Simulation summary

rev-vdW-DF2 run on Al(C2H5)2(EtCp) adsorbed on Al/Ir-terminated IrAl(110) (remark: this method missed its lab check) finished: ΔE_ads (negative for stable adsorption) = -3.36 eV, formation energy E_f with respect to solid aluminum and gaseous CH4 and H2 = 6.37 eV
r2SCAN+rVV10 run on Al(CH3)3 on a clean InP(110) slab, adsorbed as the whole molecule, 0.68 per square nanometre (remark: this method missed its lab check; counts from the monomer, though the vapour can be largely dimers) finished: binding energy to the surface (negative if bound) = -1.45 eV